Computed values

Calculations on Ru solute at the Σ13(510)[001] symmetric tilt grain boundary of fcc Cu (taking the place of copper atoms, 1.02 solute atoms per square nanometre) with r2SCAN yield a minimum Ru-Cu distance of 2.63 angstrom, a Bader charge of the Ru solute of -0.02 e and a change in grain boundary normal expansion with respect to the clean boundary of -0.01 angstrom.